cubic Laves phase Co<sub>2</sub>Sc (NM calculation) was studied in DFT (LDA) (remark: doubtful: it includes the strain energy of another functional's geometry), where its total energy with respect to the ferromagnetically initialised solution equals -16.07 meV per Co atom.

Within mBEEF, Co<sub>8</sub>InSiAl<sub>6</sub> [Fmmm] (NM calculation) (remark: doubtful: it includes the strain energy of another functional's geometry) is found to have a total energy with respect to the ferromagnetically initialised solution of 39.50 meV per Co atom.

Within MS0, BiCo<sub>2</sub>SbO<sub>6</sub> [R-3] (NM calculation) (remark: doubtful: it includes the strain energy of another functional's geometry) is found to have a total energy with respect to the ferromagnetically initialised solution of -7.15 meV per Co atom.

Within hybrid DFT (HSE06), AuCo<sub>4</sub>Ta [F-43m] (NM calculation) (remark: doubtful: it includes the strain energy of another functional's geometry) is found to have a total energy with respect to the ferromagnetically initialised solution of 830.0 meV per Co atom.

CoBa<sub>2</sub>PO<sub>6</sub> [Fm-3m] (NM calculation) was studied in DFT (LDA) (remark: doubtful: it includes the strain energy of another functional's geometry), where its total energy with respect to the ferromagnetically initialised solution equals 605.3 meV per Co atom.

Within TM, HfCo8 [I4/mmm] (no spin) (remark: doubtful: it includes the strain energy of another functional's geometry) is found to have a total energy with respect to the ferromagnetically initialised solution of 189.6 meV per Co atom.

Zn<sub>2</sub>Co<sub>3</sub>Nb<sub>2</sub> [R-3m] (NM calculation) was studied in HISS (remark: doubtful: it includes the strain energy of another functional's geometry), where its total energy with respect to the ferromagnetically initialised solution equals 329.0 meV per Co atom.

Within DFT (r2SCAN), D019 Co<sub>3</sub>W (NM calculation) (remark: doubtful: it includes the strain energy of another functional's geometry) is found to have a total energy with respect to the ferromagnetically initialised solution of 35.42 meV per Co atom.

CoAl<sub>2</sub>Nb [I4/mmm] (NM calculation) was studied in rMS-RPBEl (remark: doubtful: it includes the strain energy of another functional's geometry), where its total energy with respect to the ferromagnetically initialised solution equals 96.65 meV per Co atom.

Co<sub>4</sub>Sc<sub>5</sub>Sb [P4/mmm] (NM calculation) was studied in DFT (LDA) (remark: doubtful: it includes the strain energy of another functional's geometry), where its total energy with respect to the ferromagnetically initialised solution equals -1.37 meV per Co atom.

Ga<sub>5</sub>Co<sub>6</sub>Ge [Cmmm] (↑↓↑↓ spin stacking of (001) planes) was studied in OFR2 (remark: doubtful: it includes the strain energy of another functional's geometry), where its total energy with respect to the ferromagnetically initialised solution equals 0.10 meV per Co atom.

Within DFT (LDA), WCoY<sub>2</sub>O<sub>6</sub> [R-3] (NM calculation) (remark: doubtful: it includes the strain energy of another functional's geometry) is found to have a total energy with respect to the ferromagnetically initialised solution of 182.1 meV per Co atom.

Within HISS, Co4Au [I4/m] (no spin) (remark: doubtful: it includes the strain energy of another functional's geometry) is found to have a total energy with respect to the ferromagnetically initialised solution of 1762 meV per Co atom.

CoB<sub>4</sub>O<sub>7</sub> [Cmcm] (NM calculation) was studied in MS-B86bl (remark: doubtful: it includes the strain energy of another functional's geometry), where its total energy with respect to the ferromagnetically initialised solution equals 1208 meV per Co atom.

AlAg<sub>3</sub>Co<sub>4</sub> [Cm] (NM calculation) was studied in r²SCAN-L (remark: doubtful: it includes the strain energy of another functional's geometry), where its total energy with respect to the ferromagnetically initialised solution equals 275.8 meV per Co atom.

Within DFT (r2SCAN), K2Pd2CoS4 [Fmmm] (spins alternating (100) planes) (remark: doubtful: it includes the strain energy of another functional's geometry) is found to have a total energy with respect to the ferromagnetically initialised solution of -5.00 meV per Co atom.

Within AM05, Co5Si [Cmmm] (no spin) (remark: doubtful: it includes the strain energy of another functional's geometry) is found to have a total energy with respect to the ferromagnetically initialised solution of 26.75 meV per Co atom.

Within DFT (r2SCAN), InCoLa<sub>3</sub>S<sub>7</sub> [P6<sub>3</sub>] (NM calculation) (remark: doubtful: it includes the strain energy of another functional's geometry) is found to have a total energy with respect to the ferromagnetically initialised solution of 301.3 meV per Co atom.

PtCoBr<sub>6</sub> [C2/m] (↑↓↑↓ spin stacking of (110) planes) was studied in DFT (LDA) (remark: doubtful: it includes the strain energy of another functional's geometry), where its total energy with respect to the ferromagnetically initialised solution equals -1.56 meV per Co atom.

Within vdW-DF-C09, Al<sub>2</sub>Co<sub>7</sub> [P-3m1] (NM calculation) (remark: doubtful: it includes the strain energy of another functional's geometry) is found to have a total energy with respect to the ferromagnetically initialised solution of 179.4 meV per Co atom.

Within DFT (LDA), CoScC [P4<sub>2</sub>/mmc] (↑↓↑↓ spin stacking of (100) planes) (remark: doubtful: it includes the strain energy of another functional's geometry) is found to have a total energy with respect to the ferromagnetically initialised solution of 7.12 meV per Co atom.

Pt<sub>4</sub>Co [I4/mmm] (NM calculation) was studied in DFT-PBEsol (remark: doubtful), where its total energy with respect to the ferromagnetically initialised solution equals 308.7 meV per Co atom.

Within DFT (r2SCAN), Sr2CoO3Cl [P4/nmm] (no spin) (remark: doubtful: the run may have ended in a false, metastable or unconverged electronic or spin state) is found to have a total energy with respect to the ferromagnetically initialised solution of 2.45 meV per Co atom.

PdCo<sub>4</sub> [R-3m] (NM calculation) was studied in DFT (LDA) (remark: doubtful: it includes the strain energy of another functional's geometry), where its total energy with respect to the ferromagnetically initialised solution equals 199.1 meV per Co atom.

CoGaB2O6 [R-3] (no spin) was studied in DFT (r2SCAN) (remark: doubtful: it includes the strain energy of another functional's geometry), where its total energy with respect to the ferromagnetically initialised solution equals -547.4 meV per Co atom.

Within hybrid DFT (HSE06), CsCl-type CoSi [Pm-3m] (no spin) (remark: doubtful: it includes the strain energy of another functional's geometry) is found to have a total energy with respect to the ferromagnetically initialised solution of 486.7 meV per Co atom.

GaCo<sub>4</sub> [I4/m] (↑↓↑↓ spin stacking of (001) planes) was studied in DFT (LDA) (remark: doubtful: it includes the strain energy of another functional's geometry), where its total energy with respect to the ferromagnetically initialised solution equals 19.76 meV per Co atom.

Co<sub>2</sub>Ge [Pnma] (NM calculation) was studied in hybrid DFT (HSE06) (remark: doubtful: it includes the strain energy of another functional's geometry), where its total energy with respect to the ferromagnetically initialised solution equals 407.6 meV per Co atom.

Within HISS, CoLaGe [P4/nmm] (↑↓↑↓ spin stacking of (110) planes) (remark: doubtful: it includes the strain energy of another functional's geometry) is found to have a total energy with respect to the ferromagnetically initialised solution of -28.10 meV per Co atom.

Within DFT (r2SCAN), CoSeS [Pmn21] (no spin) (remark: doubtful: it includes the strain energy of another functional's geometry) is found to have a total energy with respect to the ferromagnetically initialised solution of 156.8 meV per Co atom.

Within DFT-PBEsol, CoK<sub>2</sub>Te<sub>2</sub> [Ibam] (NM calculation) is found to have a total energy with respect to the ferromagnetically initialised solution of 130.7 meV per Co atom.

Within SCAN, CoCdF<sub>5</sub> [Immm] (↑↓↑↓ spin stacking of (110) planes) (remark: doubtful: it includes the strain energy of another functional's geometry) is found to have a total energy with respect to the ferromagnetically initialised solution of -97.13 meV per Co atom.